Computed values

Q: What does DFT-HSE06 give for an oxygen dopant on a chlorine site in Mg2PCl (P-6m2) (1/8 substitution) (remark: doubtful)?
A: The M_tot per cell is 0.000 μ_B and the maximum local spin moment is 0.000 μ_B.

Task: estimate the DFT-r2SCAN result for an arsenic dopant on a sulfur site (site 1 of 2) in a sheet of Hf3S5Se (20% As doping) (remark: doubtful).
Answer: M_tot per cell 0.360 μ_B and maximum local spin moment 0.101 μ_B

Q: What does BLYP give for a neutral Zn vacancy (site 1 of 2) in BeZn3O4 (I-42m) (32-atom cell)?
A: The M_tot per cell is 1.997 μ_B and the maximum local spin moment is 0.362 μ_B.

Task: estimate the PBE+D3 result for a neutral Ga vacancy (site 3 of 4) in InGa4P5 (Cm) (30-atom cell) (remark: doubtful).
Answer: M_tot per cell 0.998 μ_B

Q: What does DFT-PBEsol give for a neutral boron-site vacancy in calcite-type gallium orthoborate (calculated in a cell of 40 atoms)?
A: The M_tot per cell is 3 μ_B and the maximum local spin moment is 0.704 μ_B.

Q: What does WC give for a neutral hafnium-site vacancy in hafnium zirconate (HfZrO4) (Pban) (calculated in a cell of 24 atoms)?
A: The M_tot per cell is 4 μ_B and the maximum local spin moment is 0.695 μ_B.

Task: estimate the DFT-r2SCAN result for a neutral Si-on-Os antisite in FeSi-type OsSi (P213) (32-atom cell).
Answer: M_tot per cell 2 μ_B and maximum local spin moment 0.183 μ_B

Q: What does DFT-PBEsol give for a niobium dopant on a zirconium site (site 1 of 2) in hafnium zirconium oxide (HfZr3O8) (I-42m) (1/12 substitution)?
A: The M_tot per cell is 1 μ_B.

Task: estimate the AM05 result for Fe substituting for In in InN (F-43m) (1 in 16).
Answer: M_tot per cell 4.926 μ_B and maximum local spin moment 3.359 μ_B

Task: estimate the DFT-PBEsol result for a nitrogen dopant on an oxygen site (site 6 of 6) in tungsten molybdenum oxide (W3MoO12) (P4) (8.33% N doping).
Answer: M_tot per cell 1 μ_B and maximum local spin moment 0.396 μ_B

Task: estimate the SCAN result for C substituting for N (site 4 of 8) in GeSi2N4 (Pm) (12.5% C).
Answer: M_tot per cell 1 μ_B and maximum local spin moment 0.246 μ_B

Q: What does DFT-PBE give for neutral antisite molybdenum on the selenium sublattice (site 2 of 7) in Mo2W2Se7Te (Pm) (calculated in a cell of 24 atoms)?
A: The M_tot per cell is 2 μ_B and the maximum local spin moment is 1.951 μ_B.

Task: estimate the DFT-PBEsol result for an aluminum dopant on a tin site (next to 5 S and 1 Se) in Sn2S3Se (Imm2) (12.5% Al doping) (remark: doubtful).
Answer: M_tot per cell 0.238 μ_B and maximum local spin moment 0.057 μ_B

Q: What does DFT-PBE give for a neutral gallium-site vacancy (site 4 of 5) in indium gallium phosphide (InGa5P6) (P1) (calculated in a cell of 24 atoms) (remark: doubtful)?
A: The M_tot per cell is 0.222 μ_B and the maximum local spin moment is 0.037 μ_B.

Task: estimate the DFT-PBE result for a neutral aluminum-site vacancy in indium gallium aluminum phosphide (In2GaAlP4) (Pmm2) (calculated in a cell of 32 atoms) (remark: doubtful: the moment doesn't fit the electron count, so bands are partly filled on this k-mesh).
Answer: M_tot per cell 1.889 μ_B and maximum local spin moment 0.154 μ_B

Q: What does DFT-r2SCAN give for a vanadium dopant on a tungsten site in scheelite-type strontium tungsten oxide (1/4 substitution)?
A: The M_tot per cell is 0.999 μ_B and the maximum local spin moment is 0.222 μ_B.